Simulation summary

PET-MAD-S 1.6 (machine-learned potential) run on Sc-Ti-Pd compound Sc3TiPd4 in I4/mmm, (001) in-plane biaxial strain of +2%, no out-of-plane cell relaxation finished: energy relative to the unstrained cell = 9.809 meV/atom, mean in-plane stress, positive in tension = 4.335 GPa
DFT-PBEsol run on ZrTiMoO6 (zirconium titanium molybdenum oxide) in Cm finished: net magnetic moment = 0.21 μB/atom
hybrid DFT (HSE06) run on Zn3GeS4 in Pmm2 finished: formation energy = -0.65 eV/atom
DFT-PBEsol run on PdBr2 in Pa-3 finished: Poisson's ratio (Hill average) = 0.423, longitudinal speed of sound in a polycrystal = 3.690 km/s, transverse speed of sound in a polycrystal = 1.345 km/s, elastic Debye temperature = 163.1 K
PBEsol+SOC run on CaPt6B2 (calcium platinum boride) in P6/mmm, pressurized to 4.5 GPa finished: density of states within about 0.2 eV of the Fermi level = 0.306 states/eV per atom
DFT (r2SCAN) run on ordered Ba1.5Sr0.5GeO4 in Amm2 finished: volume = 14.4 Å³/atom
DFT-PBEsol run on PdPtNi2Si4 (palladium platinum nickel silicide) in P1, P1 ordered phase, 67% dissimilar pairs finished: volume = 13.3 Å³/atom
hybrid DFT (HSE06) run on Mg3BN3 in P4/mmm, under biaxial strain of -1% in the (001) plane finished: strain normal to the (001) plane = 0.360 %